DFT results

Crystal, Symmetry, System, Theory, Remark, CBM effective mass [m0], lab value
rock-salt BaO, -, -, DFT (PBEsol), -, 0.49, "BaO (phase not stated): electron mass 0.86 m_e (500 to 700 K, polaron, Hall mobility)"
WMoS₄, R3m, "(0001) biaxial strain, ε∥ = +3%, ε⊥ = 0", PBE+D3(BJ), -, 0.60, -
GaAl₃PAs₃, Cm, "ε = +1.6% along [010], all other strain components zero", SCAN, doubtful, 0.13, -
Cd2V2O7, C2/m, -3.6% biaxial strain in the (001) plane, DFT (PBEsol), doubtful, 1.16, -
GeSiO₄, Cmmm, -1.6% [100] uniaxial strain, DFT (PBEsol), -, 0.35, -
CsGeI₂Br, P4/mmm, -, PBEsol+D3(BJ), doubtful: the gap is so narrow that the bands may be inverted, 0.05, -
SrMgF₄, Cmc2₁, -, DFT (PBE), -, 0.55, -
Sn5Ge3O8, Cm, at 0.5 GPa, DFT-LDA, -, 0.35, -
Cd₂SeS, P4̄m2, +1% [100] uniaxial strain, DFT (PBE), -, 0.09, -
2H-WSe₂, -, under biaxial strain of -2% in the (0001) plane, DFT-LDA, -, 0.38, -
TiSiC₂, P6₃mc, under biaxial strain of -1.5% in the (0001) plane, DFT (PBEsol), -, 0.34, -
RbCaHfNbO₆, F4̄3m, -, DFT-LDA, -, 0.47, -
SiO₂, P6₂22, -, DFT (PBE), -, 0.51, "SiO2 (amorphous): electron mass 0.5 m_e (film, tunnelling effective mass, thermally grown thin oxide, Fowler-Nordheim tunnelling)"
SnS2, I4/m, -1.5% uniaxial strain along [001], DFT-LDA, -, 0.17, -
HfGeSi₂O₈, I4̄m2, "(110) biaxial strain, ε∥ = +2%, ε⊥ = 0", DFT (PBEsol), -, 0.34, -
PbCdS₂, P3m1, -, DFT (PBE), -, 0.42, -